r2SCAN+U+rVV10 gives VAsO4F (C2/c, No. 15) a heat of formation of -1.99 eV per atom. r2SCAN+U predicts that TiHf2O5 (Amm2, No. 38) has a heat of formation of -3.27 eV per atom. r2SCAN+rVV10 gives Sn2Ga2O5 (P2_1, No. 4) a heat of formation of -1.81 eV per atom. r2SCAN predicts that Co3CrP2 (P2_1/m, No. 11) has a heat of formation of -0.51 eV per atom. HSE06 predicts that LiLa4MoTc2O12 (P-1) has a heat of formation of -2.71 eV per atom. PBEsol gives Ru8VHf3Ge4 (Pm-3m, No. 221) a heat of formation of -0.57 eV per atom. r2SCAN+U predicts that Zn2Ni2O5 (C2/m) has a heat of formation of -1.27 eV per atom. r2SCAN predicts that SrCaAgF5 (Cmcm) has a heat of formation of -3.43 eV per atom.